Crystal  Space group  System  Theory  Computed direct band gap [eV]  lab value
RuO₄  C2/c, monoclinic  under uniaxial strain of +0.8% in the [001] direction  r2SCAN+D3(BJ)  2.666  -
AlBN2  Pmma  -  DFT-HSE06  4.041  -
ZnN₄H₈Br₂  C2/m, monoclinic  under biaxial strain of +1% in the (001) plane  HSE06@PBE  5.797  -
ZrSSe  -  two-dimensional (2D) nanosheet  DFT-HSE06  2.027  -
TlBiS₂  R3̄m, rhombohedral  -  HSE06@PBE  0.881  band gap 0.4 eV
W₄S₇Se  Pm, monoclinic  under uniaxial strain of +1% in the [010] direction  GFN1-xTB (tight binding)  1.836  -
Sr₂HfSnO₆  I4/m, tetragonal  under biaxial strain of -1.5% in the (001) plane  vdW-DF  4.473  -
orthorhombic BaBr₂  -  at p = 4 GPa  HSE06@PBE  5.050  -
tetragonal K2SnBr6  P4/mnc  -1.2% biaxial strain in the (001) plane  PBE+D3  1.217  -
Sn₂S₃Se  Ima2, orthorhombic  (001)-plane biaxial strain: +2%, cell clamped out of plane  PBE+D3  0.759  -
Mg₂GeSiN₄  Pc, monoclinic  under uniaxial strain of -1% in the [100] direction  HSE06@PBE  5.154  -
InAlPAs  Pmm2, orthorhombic  (001)-plane biaxial strain: +1.5%, cell clamped out of plane  r2SCAN+D4  1.449  -